compound, space group, functional, remark, "energy of mixing ΔE_mix (reference states: Cr₂MoS₂Se₄ and Cr₂WS₂Se₄, both in space group P3m1) [meV per atom]"
monoclinic WMoCr₄S₄Se₈, Cm, PBEsol, doubtful: it includes the strain energy of another functional's geometry, 4.353